Simulation summary

formula	symmetry	theory	computed bandgap energy [eV]	observed
orthorhombic GaInSb2	Pmc2_1	DFT-HSE06	0.43	Ga0.5In0.5Sb (alloy, F-43m): band gap = 0.34 eV
YAuO2	R-3m	DFT-HSE06	3.61	-
monoclinic GaAs3O9	Cc	DFT-HSE06	4.62	-
triclinic Li3VS3O12	P-1	DFT-HSE06	3.19	-